r²SCAN+U gives the (100) surface of CoSO4 (Pnma) (ending in O over S and 3 O) a Co magnetic moment (topmost sites, within atomic spheres) of 2.53 μ_B.
r²SCAN with HSE06 band edges predicts that aluminum substituting for magnesium in α-Mg₂O₇V₂ (P2₁/c, No. 14) (4e (0.15, 0.12, 0.46)) (remark: further charges may be stable) has an unpaired electron number in the q = +1 state of 0.00 and an unpaired electron number in the q = 0 state of 1.
r²SCAN with HSE06 band edges gives a calcium self-interstitial in Ca₂O₇Ta₂ (C2/m, No. 12) (remark: further charges may be stable) an emission FWHM at room temperature for hole capture in charge state +1 of 0.60 eV.
r²SCAN predicts that a configurationally random alloy of NbₓTa₁₋ₓAs (x = 0.25) (I4₁md, No. 109) has an E_f of -0.68 eV atom⁻¹.
r²SCAN gives an oxygen vacancy adjacent to an oxygen vacancy in MgO a binding energy E_b (V_O (q = +2) + V_O (q = +2) -> (V_O–V_O) (q = +4), positive means attraction) of -1.45 eV, a binding energy E_b (V_O (q = +1) + V_O (q = +2) -> (V_O–V_O) (q = +3), positive means attraction) of -0.53 eV, a binding energy E_b (V_O (q = +1) + V_O (q = +1) -> (V_O–V_O) (q = +2), positive means attraction) of -0.38 eV, a binding energy E_b (V_O (q = 0) + V_O (q = +1) -> (V_O–V_O) (q = +1), positive means attraction) of 0.38 eV and a binding energy E_b (V_O (q = 0) + V_O (q = 0) -> (V_O–V_O) (q = 0), positive means attraction) of 0.12 eV.
r²SCAN gives the (110) facet of Al₂MgO₄ spinel (Fd3̄m, No. 227) (half a layer of Al termination above O, from the bulk band edges) an ionization potential (IP) of 7.28 eV.
r²SCAN+rVV10 predicts that a self-trapped hole in Ge8Se7S (P-1) (remark: no self-trapped carrier was found) has an E_trap of 0.00 eV.
HSE predicts that the (001) facet of orthorhombic perovskite F₃NaNi (2 F termination above F, from the bulk band edges) has an ionization potential (IP) of 8.09 eV.